{"compound": "rhombohedral Al2W5C3", "space_group": "R-3m", "system": "Re-on-W substitution (Re_W) (site 3 of 3), 1 in 20", "method": "rev-vdW-DF2", "remark": "doubtful: the cells may differ in a second way, such as a distortion that only some of them made, so their differences needn't come from the stated change", "density of states within about 0.4 eV of the Fermi energy [states/eV per atom]": 0.586}
{"compound": "L12 Cu3Pt", "system": "Sb-on-Cu substitution (Sb_Cu), 1 in 24", "method": "hybrid DFT (HSE06)", "density of states within about 0.4 eV of the Fermi energy [states/eV per atom]": 0.192}
{"compound": "LaYRu2Si2", "space_group": "P4mm", "method": "hybrid DFT (HSE06)", "density of states within about 0.4 eV of the Fermi energy [states/eV per atom]": 0.489}
{"compound": "monoclinic AlNb14B13", "space_group": "C2", "method": "HSE12", "density of states within about 0.4 eV of the Fermi energy [states/eV per atom]": 0.191}
{"compound": "hexagonal Pb3CuHf5", "space_group": "P63/mcm", "method": "r2SCAN-L", "density of states within about 0.4 eV of the Fermi energy [states/eV per atom]": 0.724}
{"compound": "orthorhombic Ti3B4", "space_group": "Immm", "system": "Br-on-B substitution (Br_B) (3-fold site), 25% Br", "method": "hybrid DFT (HSE06)", "density of states within about 0.4 eV of the Fermi energy [states/eV per atom]": 0.233}
{"compound": "monoclinic LiSiGeAs3", "space_group": "Cc", "method": "DFT (LDA)", "density of states within about 0.4 eV of the Fermi energy [states/eV per atom]": 0.116}
{"compound": "tetragonal AlPdPt2", "space_group": "P4/mbm", "system": "Ir-on-Pt substitution (Ir_Pt), 1 in 16", "method": "DFT (PBEsol)", "density of states within about 0.4 eV of the Fermi energy [states/eV per atom]": 0.566}
{"compound": "orthorhombic Ir4Mo11La", "space_group": "Immm", "system": "close pair", "method": "DFT (r2SCAN)", "remark": "doubtful: the cell's symmetry or starting geometry may have kept it from a lower structure", "density of states within about 0.4 eV of the Fermi energy [states/eV per atom]": 1.093, "pair interaction energy E_int (negative values indicate attraction) [eV]": -0.749}
{"compound": "rhombohedral MoTa7", "space_group": "R-3m", "system": "neutral vacant Ta site (Va_Ta) (next to 14 Ta), 32-atom cell", "method": "GAM", "density of states within about 0.4 eV of the Fermi energy [states/eV per atom]": 1.152}
{"compound": "tetragonal VSiTe", "space_group": "P4/nmm", "system": "Se-on-Te substitution (Se_Te), 1 in 8", "method": "r2SCAN+SOC", "density of states within about 0.4 eV of the Fermi energy [states/eV per atom]": 0.546}
{"compound": "tetragonal In2Ti3Ta3", "space_group": "I4mm", "method": "DFT (r2SCAN)", "density of states within about 0.4 eV of the Fermi energy [states/eV per atom]": 0.947, "E_mix (ref. Ti3In and Ta3In, both P4/mmm) [meV/atom]": 89.05}
{"compound": "rhombohedral Ga3Ag3Mg", "space_group": "R-3", "method": "BEEF-vdW", "density of states within about 0.4 eV of the Fermi energy [states/eV per atom]": 0.243}
{"compound": "1T-HfTe2", "space_group": "P-3m1", "system": "Pt substituting for Hf, 1 in 9", "method": "DFT (r2SCAN)", "density of states within about 0.4 eV of the Fermi energy [states/eV per atom]": 0.223}
{"compound": "tetragonal SnIn2CuAu2", "space_group": "P-4m2", "system": "Zn-on-Cu substitution (Zn_Cu), 1 in 4", "method": "DFT (r2SCAN)", "density of states within about 0.4 eV of the Fermi energy [states/eV per atom]": 0.344}
{"compound": "tetragonal AlTi8C4", "space_group": "I4/m", "system": "neutral vacant Ti site (Va_Ti) (site 2 of 2), 26-atom cell", "method": "DFT (PBEsol)", "density of states within about 0.4 eV of the Fermi energy [states/eV per atom]": 0.671}
{"compound": "lautite (CuAsS)", "space_group": "Pnma", "method": "HSE12", "density of states within about 0.4 eV of the Fermi energy [states/eV per atom]": 0.005}
{"compound": "cubic Ag3Pt", "space_group": "Pm-3m", "method": "DFT (LDA)", "remark": "doubtful", "density of states within about 0.4 eV of the Fermi energy [states/eV per atom]": 0.306}
{"compound": "cubic VNbF6", "space_group": "Fm-3m", "method": "DFT (PBEsol)", "remark": "not the ground state", "density of states within about 0.4 eV of the Fermi energy [states/eV per atom]": 0.695, "spin polarization P close to the Fermi level [%]": -36.10, "largest single-site spin moment (m_max) [μ_B]": 2.052}
{"compound": "hexagonal Al3RhTa2", "space_group": "P63/mmc", "system": "Hf-on-Ta substitution (Hf_Ta), 1 in 12", "method": "hybrid DFT (HSE06)", "density of states within about 0.4 eV of the Fermi energy [states/eV per atom]": 0.460}
{"compound": "trigonal MoTiS2Se2", "space_group": "P3m1", "method": "GFN1-xTB (tight binding)", "remark": "doubtful: it relaxed to a cell whose proportions differ from the given one's by over 8%", "density of states within about 0.4 eV of the Fermi energy [states/eV per atom]": 0.557}
{"compound": "Zr6RhAl2", "space_group": "P-62m", "system": "Hg substituting for Al, 1 in 6", "method": "vdW-DF-cx", "density of states within about 0.4 eV of the Fermi energy [states/eV per atom]": 1.083}
{"compound": "monoclinic Ga2PtMgSr", "space_group": "C2", "method": "r2SCAN+D3(BJ)-ATM+SOC", "density of states within about 0.4 eV of the Fermi energy [states/eV per atom]": 0.463}
{"compound": "rhombohedral ordered Hf0.2Zr0.2Ti0.6N", "space_group": "R3m", "system": "neutral H interstitial (H_i), 40-atom cell", "method": "DFT (PBEsol)", "density of states within about 0.4 eV of the Fermi energy [states/eV per atom]": 0.365}
{"compound": "tetragonal AlMnV4", "space_group": "P4/mmm", "system": "Nb-on-vanadium substitution (Nb_V) (next to 4 Al, 1 Mn and 9 V), 1 in 16", "method": "vdW-DF-cx", "density of states within about 0.4 eV of the Fermi energy [states/eV per atom]": 1.064}
{"compound": "BaGa3Si", "space_group": "I4mm", "system": "neutral Ga-on-Si antisite, 45-atom cell", "method": "r2SCAN+SOC", "density of states within about 0.4 eV of the Fermi energy [states/eV per atom]": 0.233}
{"compound": "Hf4TaSe10", "space_group": "P-3m1", "method": "rVV10", "density of states within about 0.4 eV of the Fermi energy [states/eV per atom]": 0.242}
{"compound": "monoclinic Nb3B4", "space_group": "C2/m", "system": "In-on-Nb substitution (In_Nb) (7-fold site), 1 in 15", "method": "TM", "density of states within about 0.4 eV of the Fermi energy [states/eV per atom]": 0.277}
{"compound": "orthorhombic AlCu7Ni6", "space_group": "Amm2", "system": "Au-on-Ni substitution (Au_Ni) (site 6 of 6), 8.33% Au", "method": "DFT (PBEsol)", "density of states within about 0.4 eV of the Fermi energy [states/eV per atom]": 0.895, "spin polarization P close to the Fermi level [%]": -7.21, "total magnetization of the cell [μ_B]": 0.752, "largest single-site spin moment (m_max) [μ_B]": 0.188}
{"compound": "hexagonal ZnTi2N", "space_group": "P63/mmc", "system": "C-on-N substitution (C_N), 1 in 8", "method": "SOGGA", "density of states within about 0.4 eV of the Fermi energy [states/eV per atom]": 0.563}
{"compound": "hexagonal Al2Pt3Sc", "space_group": "P63/mmc", "system": "neutral vacant Sc site (Va_Sc), 48-atom cell", "method": "rMS-RPBEl", "density of states within about 0.4 eV of the Fermi energy [states/eV per atom]": 0.308}
{"compound": "rhombohedral In2Zn2Mg2Sr", "space_group": "R-3m", "method": "HSE12s", "density of states within about 0.4 eV of the Fermi energy [states/eV per atom]": 0.272}